Computed values

Task: estimate the GGA-PBEsol result for fergusonite lutetium tantalate in C2/c, No. 15.
Answer: magnetic moment 0.00 μB per atom

Q: What does r²SCAN give for trigonal Li3Zr5N7 in P3m1, No. 156?
A: The magnetic moment is 0.00 μB per atom.